Calculated properties

| Compound | Case | Functional | Remark | Result |
|---|---|---|---|---|
| otherwise clean Si(001)-2×1 | reaction C(CH3)3* → H* + CH2C(CH3)2(g) (β-hydride elimination; the group's β H atom goes to a surface Si atom that is two bonds from its site) at the two atoms of one dimer (Si-C(CH3)3 and Si-H), 2.36 nm² cell | HSE06-D3(BJ)//r2SCAN+rVV10 | not checked against measurements; a state with two lone dangling bonds may have a lower, spin-polarized form | activation barrier 2.11 eV; reverse barrier (from the adsorbed products) 1.20 eV; overall barrier (largest rise from any state to a later one, desorption included) 2.11 eV |
| Al$_2$O$_3$ with an amorphous structure | reaction Al-O + NH3 → Al-NH2 + H-O of one molecule with one Al-O bond, at the bond with the lowest TS energy found | r2SCAN on r2SCAN+rVV10 geometries | barely checked against measurements; a learned potential made the glass; probably about 0.2 eV too low, to judge by coupled cluster on molecules; the search is unsure in glasses with a metal; the molecule may have easier ways to react | activation barrier (from the molecule's lowest state beside the bond) 0.82 eV |